DFT-HSE06 run on CrInCs2I5Cl (space group I4mm) (remark: not the ground state) finished: formation enthalpy = -1.21 eV atom⁻¹
DFT-r2SCAN run on Cd5MgTe6 (space group P-4m2), phosphorus incorporated on the tellurium sublattice (site 1 of 3), 1 in 12 finished: a-axis length = 4.594 angstrom, c = 19.35 angstrom, ⟨dNN⟩ (dopant site, 4-fold coordination) = 2.521 angstrom, relative change in volume per atom = -2.750 %
DFT-r2SCAN run on BaSiP2O8 (space group C2/m), tin incorporated on the phosphorus sublattice, 1 in 8 finished: substitution energy = 7.34 eV
DFT-PBEsol run on RuMo(100) slab (space group C2), 14.0 Å film finished: surface energy γ = 3.08 J/m^2
DFT-PBEsol run on ScYSb(100) slab (space group P4/nmm), 10.7 Å film finished: mean density of states in a window of roughly ±0.2 eV centred on EF = 1.172 states/eV per atom
DFT-r2SCAN run on Al2Ru (space group I4/mmm), lead incorporated on the ruthenium sublattice, 11.1% Pb finished: a-axis length = 3.217 angstrom, c = 8.356 angstrom, ⟨dNN⟩ (dopant site, 14-fold coordination) = 2.917 angstrom, relative change in volume per atom = 5.079 %
HISS run on Pb5SSe3Te(100) slab (space group I4mm), 8.7 Å film finished: calculated energy band gap = 1.59 eV
DFT-PBEsol run on ZnCoFe(100) slab (space group I4mm), 11.4 Å film finished: mean density of states in a window of roughly ±0.2 eV centred on EF = 0.730 states/eV per atom, degree of spin polarisation around EF = -44.55 %, maximum spin magnetic moment on a single atom = 2.799 Bohr magnetons
DFT-HSE06 run on Si2CN4 (space group Aea2), iridium incorporated on the silicon sublattice, 25% Ir finished: a-axis length = 5.631 angstrom, b-axis lattice constant = 14.14 angstrom, c = 4.902 angstrom, ⟨dNN⟩ (dopant site, 4-fold coordination) = 1.950 angstrom, relative change in volume per atom = 3.557 %
GW (G0W0 from r2SCAN) run on LiCa4B3N6 (space group Im-3m), Si substituting for B, 1 in 6 finished: calculated largest eigenvalue gap in the neighborhood of the Fermi level = 1.791 eV, calculated E_gap (HOMO-LUMO) = 1.791 eV
mBEEF run on Bi2Mg2Ba(101) slab (space group I4/mmm), 17.6 Å film finished: CBM depth below vacuum = 3.83 eV
DFT-HSE06 run on NiNb8 (space group I4/mmm) finished: formation enthalpy = -0.02 eV atom⁻¹
DFT-r2SCAN run on InRu3Nb2 (space group P4/mmm) finished: atomic volume = 16.0 Å3/atom
DFT-r2SCAN run on Pd3Mg4 (space group R-3), neutral hydrogen in an interstitial position, 28-atom cell, Pd-rich finished: E_f = 0.04 eV
r2SCAN+SOC run on TiWN (space group I41md), (110) surface, 4.5 Å film finished: vacuum work function = 3.73 eV
HISS run on Zn4Rh5Mg(110) slab (space group P4/mmm), 6.4 Å film (remark: doubtful: it includes the strain energy of another functional's geometry) finished: surface energy γ = 1.90 J/m^2
optB88-vdW run on Ag2Mg5Ca(010) slab (space group Immm), 13.0 Å film finished: vacuum work function = 3.34 eV
PET-OMAD-S (machine-learned potential) run on Al3InBAs5 (space group R3m) finished: G_Hill = 34.57 GPa, E_Hill = 89.05 GPa, elastic constant C11 = 114.9 GPa, elastic constant C12 = 47.56 GPa, elastic constant C13 = 38.66 GPa, elastic constant C33 = 153.9 GPa
HISS run on GeSbTe3, S substituting for Te (next to 1 Ge and 2 Sb) in a sheet, 16.7% S (remark: doubtful) finished: vacuum work function = 5.57 eV
vdW-DF2 run on NiCo3 (space group P6_3/mmc), neutral hydrogen in an interstitial position, 24-atom cell finished: mean density of states in a window of roughly ±0.4 eV centred on EF = 0.894 states/eV per atom, degree of spin polarisation around EF = -54.19 %, net spin magnetisation per cell = 31.86 Bohr magnetons, maximum spin magnetic moment on a single atom = 1.617 Bohr magnetons
HSE12s+SOC run on Ga3InN2As2(11-20) slab (space group R3m), 7.2 Å film finished: CBM depth below vacuum = 4.16 eV
DFT-HSE06 run on Mo2InRbO8 (space group P-3m1), fluorine incorporated on the oxygen sublattice (1-fold site), 1 in 24 (remark: doubtful: it includes the strain energy of another functional's geometry) finished: substitution energy = 0.11 eV
DFT (LDA) run on AlCoRuTi(110) slab (space group F-43m), 4.2 Å film (remark: doubtful) finished: mean density of states in a window of roughly ±0.2 eV centred on EF = 0.861 states/eV per atom
optPBE-vdW run on La4GeAsS2 (space group P2/m), neutral lanthanum vacancy (next to 1 As, 2 Ge and 3 S), 32-atom cell, from the pure elements (remark: doubtful: it includes the strain energy of another functional's geometry) finished: E_f = 4.30 eV
MACE-MPA-0 (machine-learned potential) run on Al6RuIrTa4 (space group P-3m1) finished: aggregate shear-wave velocity VS = 2.862 km/s, Debye temperature from elastic wave velocities = 381.3 K
r2SCAN+D3(BJ) run on LaFAt2 (space group R3m), nanosheet, 4 layers finished: calculated Eg (direct) = 2.446 eV
r2SCAN+SOC run on TaAuAg (space group P4/nmm) finished: mean density of states in a window of roughly ±0.2 eV centred on EF = 0.349 states/eV per atom
DFT-PBEsol run on PbLi2GeSe4 (space group I-42m) finished: formation enthalpy = -0.71 eV atom⁻¹
DFT-PBEsol run on Bi3Ga3Y10 (space group P-62m), neutral yttrium vacancy (next to 2 Bi, 3 Ga and 10 Y), 32-atom cell finished: mean density of states in a window of roughly ±0.4 eV centred on EF = 0.916 states/eV per atom
DFT-r2SCAN run on HfBa2OS3(010) slab (space group Immm), 7.5 Å film finished: CBM depth below vacuum = 2.48 eV
DFT-r2SCAN run on Ni5Pt3(11-20) slab (space group R3m), 4.0 Å film finished: vacuum work function = 4.70 eV
r2SCAN+D3(BJ) run on Sn3Ge2S5Se5 (space group Cm), nanosheet, 2 layers finished: mean NN distance = 2.531 angstrom, height difference Δz between the highest and lowest atoms = 9.273 angstrom, avg. interlayer spacing = 6.078 angstrom